Calculations on ZnSc₄(001) surface [C2/m, No. 12] with GGA-PBEsol yield a work function of 3.47 eV.
With HSE, we obtain for terbium tantalate [P2/c, No. 13] a volume of 12.4 Å³ per atom.
With HSE, we obtain for strontium pyrotantalate [Cmcm, No. 63] an electronic permittivity of 3.88, a lowest optical vibration at Γ of 26 cm⁻¹ and a highest vibration at Γ, with the longitudinal shift of 891 cm⁻¹.
Calculations on the (10-10) surface of Sr2Cd6In [P-3m1] with r²SCAN yield a surface energy of 0.57 J/m².
Calculations on ThBa₃Se₇ [Imm2, No. 44] with perturbation theory (r²SCAN) yield an electronic permittivity, as AMSET was given it of 5.9.
With r²SCAN, we obtain for CrBiTeO₆ [P3̄1c, No. 163] a largest atomic moment of 2.39 μB, a magnetisation of 0.00 T and a lead of parallel spins over the best other order of -8 meV per magnetic atom.
Calculations on boron [Pnnm, No. 58] with r²SCAN yield a bulk modulus of 227 GPa. In the lab, it shows a bulk modulus of 227 GPa (γ (orthorhombic)).
Calculations on alpha-boron suboxide with r²SCAN yield a formation energy of -0.75 eV per atom.